{"compound": "formation of In(GeH₂F)F₂ from InF₃ and GeH₂ via gas-phase insertion", "method": "ωB97X-D3(BJ)", "Hirshfeld charge on In in the product [e]": 0.70, "Hirshfeld charge on Ge in the product [e]": 0.33}